## lanthanum bismuth telluride La4BiTe7 (space group P-4m2, no. 115), neutral Te monovacancy (site 1 of 5), 24-atom cell
HSE06 results
density of states within about 0.4 eV of the Fermi energy: 0.197 states/eV per atom